Computed values

compound; space group; case; method; result
Be4Se3S; P-43m; Li on Be's site; the study of a defect (r²SCAN, against HSE06's band edges, with one trapped carrier's self-interaction removed); defect formation energy for a midgap Fermi level, minimized over the allowed atomic chemical potentials 0.26 eV
PbS; Cmcm; interstitial H; the study of a defect (r²SCAN+rVV10, against HSE06's band edges); defect formation energy for a midgap Fermi level, minimized over the allowed atomic chemical potentials 1.19 eV
trigonal SnSb2I2; P-3m1, trigonal; H_{i} center; the study of a defect (r²SCAN+rVV10, against HSE06's band edges); defect formation energy for a midgap Fermi level, minimized over the allowed atomic chemical potentials 0.84 eV
WZ aluminum arsenide; -; H_{i} center; the study of a defect (r²SCAN+rVV10, against HSE06's band edges); defect formation energy for a midgap Fermi level, minimized over the allowed atomic chemical potentials 1.82 eV
monoclinic InCd3MgLiO6; C2, monoclinic; Li_{Cd} center; the study of a defect (r²SCAN, against HSE06's band edges); defect formation energy for a midgap Fermi level, minimized over the allowed atomic chemical potentials 0.67 eV
monoclinic Sn3Zn14Mg4PbTe2O32; C2, monoclinic; Li_{Zn} center; the study of a defect (r²SCAN, against HSE06's band edges, with one trapped carrier's self-interaction removed); defect formation energy for a midgap Fermi level, minimized over the allowed atomic chemical potentials 0.62 eV
trigonal SbAs2I9; P3, trigonal; Ge_{As} center; the study of a defect (r²SCAN+rVV10, against HSE06's band edges, with one trapped carrier's self-interaction removed); defect formation energy for a midgap Fermi level, minimized over the allowed atomic chemical potentials -0.08 eV
hexagonal YTlTeSe; P63mc, hexagonal; H_{i} center; the study of a defect (r²SCAN+rVV10, against HSE06's band edges); defect formation energy for a midgap Fermi level, minimized over the allowed atomic chemical potentials 1.16 eV
cubic TiCu4Te4; P-43m, cubic; H_{i} center; the study of a defect (r²SCAN, against HSE06's band edges); "defect formation energy for a midgap Fermi level, minimized over the allowed atomic chemical potentials 1.49 eV; formation energy of H_i⁺ at the VBM relative to H2 gas 1.21 eV"
tetragonal cadmium diarsenide (CdAs2); I4122, tetragonal; H_{i} center; the study of a defect (r²SCAN+rVV10, against HSE06's band edges); defect formation energy for a midgap Fermi level, minimized over the allowed atomic chemical potentials 1.22 eV
tetragonal PdNd2BaO5; P4/mbm, tetragonal; Ca_{Nd} center; the study of a defect (r²SCAN+rVV10, against HSE06's band edges, with one trapped carrier's self-interaction removed); defect formation energy for a midgap Fermi level, minimized over the allowed atomic chemical potentials -0.51 eV
tetragonal ZnCdHg2Se4; I-4, tetragonal; Br_{Se} center; the study of a defect (r²SCAN+rVV10, against HSE06's band edges); defect formation energy for a midgap Fermi level, minimized over the allowed atomic chemical potentials -0.06 eV
MgO; Fm-3m; interstitial Ag; the study of a defect (r²SCAN, against HSE06's band edges); "defect formation energy for a midgap Fermi level, minimized over the allowed atomic chemical potentials 9.95 eV; silver interstitial defect formation energy relative to the pure element, with the Fermi level at midgap 9.95 eV"
Bi4Sb3Cl21; R3; Pb on Bi's site; the study of a defect (r²SCAN+rVV10, against HSE06's band edges); defect formation energy for a midgap Fermi level, minimized over the allowed atomic chemical potentials -0.11 eV
orthorhombic Be4ZnTe5; Cmc21, orthorhombic; H_{i} center; the study of a defect (r²SCAN, against HSE06's band edges); defect formation energy for a midgap Fermi level, minimized over the allowed atomic chemical potentials 1.53 eV
triclinic Sc2Mg2SbN5; P-1, triclinic; Zn_{Sc} center; the study of a defect (r²SCAN+rVV10, against HSE06's band edges); defect formation energy for a midgap Fermi level, minimized over the allowed atomic chemical potentials 0.56 eV